At the r2SCAN+rVV10 level, the etch step (*Ge)2(*GeH)GeH + H2O(g) + NH3(g) → (*Ge)2(*GeH)Ge(OH) + H2(g) + NH3(g) (H2O replacing H, with NH3 as the proton's relay) on H-terminated Ge(100)-(2×1) (one H per dimer atom) (simulation cell of 1.28 nm²) shows a length of the new Ge-O bond in the product of 1.80 Å.